First-principles data

Task: estimate the transition-state theory on r2SCAN+rVV10 (no better than guessing on published processes) result for the initial uptake of HfCl4 after the inhibitor pivalic acid (100 Pa; a layer with a one-molecule gap in each cell wherever it stays) on clean Cu(111) vs. a-Si₃N₄, σ(NH₂) = 4.3 nm⁻², σ(NH) = 4.3 nm⁻² (p_precursor = 10 Pa) (remark: this method missed its lab check on sticking probabilities; first steps on ideal surfaces, not a film's selectivity; one patch of a glass that a learned potential made; the slab has a lower form; this approach missed its lab check on selectivity; uptake on Cu(111) is rough; uptake on Si3N4 is rough).
Answer: orders of magnitude by which uptake on Cu(111) is faster than on Si₃N₄ at 250 °C 10.4 and orders of magnitude by which uptake on Cu(111) is faster than on Si₃N₄ at 350 °C 9.6